First-principles data

NaO6SbTl2 [R3] by r2SCAN meta-GGA -> Sb 5p orbital occupancy per atom 1.1, mean energy of the filled antimony 5p states measured from the valence band edge -3.83 eV, O 2p orbital occupancy per atom 5.0, mean energy of the filled oxygen 2p states measured from the valence band edge -1.87 eV